Calculated properties

We ran DFT (r2SCAN) on WFe22B6 in F-43m, cubic and found that its W 5d projected DOS at the Fermi level (states/eV per W atom) is 0.52, its Fe 3d projected DOS at the Fermi level (states/eV per Fe atom) is 0.61 and its B 2p projected DOS at the Fermi level (states/eV per B atom) is 0.20. When C22H30FeO4 in P-1, triclinic is calculated with r²SCAN+SOC, the r2SCAN band gap with spin-orbit coupling is 3.23 eV. We ran r²SCAN+rVV10 shifted to the HSE06 gap on ordered Ga0.75Al0.25Se in P6_3mc, hexagonal and found that its refractive index in the long-wavelength limit is 2.62, its electronic contribution to the dielectric constant is 6.88, its index of refraction n for 589 nm light is 2.85, its long-wavelength Δn is 0.078, its double refraction for 589 nm light is 0.036 and its photon energy at which the direct absorption coefficient reaches 1 μm⁻¹ is 2.37 eV. We ran r²SCAN+U on KVOF3 in C2/m, monoclinic and found that its electron effective mass m* is 16.00 m₀.